Calculated properties

Bi₄O₄Cl₃Br (space group Amm2, orthorhombic), neutral Br self-interstitial, 24-atom supercell
functional: DFT (LDA)
remark: doubtful
total magnetization of the cell: 0.333 μ_B
maximum atom-resolved spin moment: 0.119 μ_B